Computed values

| formula | space group | system | functional | substitution energy [eV] |
|---|---|---|---|---|
| tetragonal In2PBi | I-42d | arsenic-for-bismuth substitution, 1 out of 8 | MACE-MPA-0 (machine-learned potential) | -0.39 |